Simulation summary

At the RPBE+D3 level, the trigonal In<sub>2</sub>GaSb<sub>3</sub>(11-20) surface in P3m1 (4.5 Å slab) shows an electron affinity (EA) of 3.38 eV.

According to PBE, a neutral P vacancy defect (site 2 of 2) in orthorhombic B<sub>4</sub>NP<sub>3</sub> in Pmm2 (simulation box of 32 atoms) has a largest atomic spin magnetic moment of 0.090 μB.

At the HSE06@PBE level, InGaAl2O6 in R3 shows a calculated largest gap near E<sub>F</sub> of 4.618 eV and a calculated energy gap between occupied and unoccupied states of 4.618 eV.

At the PBEsol level, monoclinic Mg<sub>2</sub>Cd<sub>4</sub>Te<sub>5</sub>S in Cm (remark: doubtful: it relaxed to a cell whose proportions differ from the given one's by over 8%) shows a formation energy per atom of -0.58 eV/atom.